Calculated properties

With PBEsol, we obtain for the Nb-Ag compound Nb8Ag (I4/mmm, #139) a density of states within about 0.2 eV of the Fermi energy of 0.955 states/eV per atom, an arithmetic mean of the Voigt and Reuss shear moduli of 43.97 GPa, a Young's modulus E in the Hill approximation of 121.9 GPa, an elastic constant C11 of 230.9 GPa, an elastic constant C12 of 168.9 GPa and an elastic constant C13 of 138.1 GPa.
Calculations on the Pd-Cu-Sn compound Pd4Cu3Sn2 (C2/m, #12) with OFR2 yield a density of states within about 0.2 eV of the Fermi energy of 0.285 states/eV per atom.
With HSE06, we obtain for boron monoselenide (F-43m, #216) a density of states within about 0.2 eV of the Fermi energy of 0.717 states/eV per atom and a Fermi velocity averaged over the Fermi surface of 7.463 10⁵ m/s.
Calculations on Zr2TiMoN4 (zirconium titanium molybdenum nitride) (P2/m, #10) (+3% biaxial strain in the (100) plane, other dimensions held) with r2SCAN yield a density of states within about 0.2 eV of the Fermi energy of 0.327 states/eV per atom, a strain energy per atom of 36.26 meV/atom and a ⟨σ_∥⟩ (tension positive) of 17.07 GPa.
With LDA (VWN), we obtain for NbGaF3 (niobium gallium fluoride) (Pm-3m, #221) a density of states within about 0.2 eV of the Fermi energy of 1.213 states/eV per atom.
Calculations on CoCuAl2 (I4/mmm) with HSE06 yield a density of states within about 0.2 eV of the Fermi energy of 0.311 states/eV per atom.
With PBEsol, we obtain for the Sr-Rh-Pt compound Sr2Rh2Pt (Immm, #71) (on the lattice of Sr2Rh2Ni) a density of states within about 0.2 eV of the Fermi energy of 0.848 states/eV per atom.
Calculations on the Ti-Mo-Ni compound TiMo2Ni (R-3m, #166) with r²SCAN+rVV10 yield a density of states within about 0.2 eV of the Fermi energy of 1.232 states/eV per atom and a Fermi velocity averaged over the Fermi surface of 2.694 10⁵ m/s.